Computed values

r2SCAN predicts that NbV2Pd8 in C2/m has a shortest V–Pd distance of 2.65 Å and a shortest Nb–Pd distance of 2.74 Å.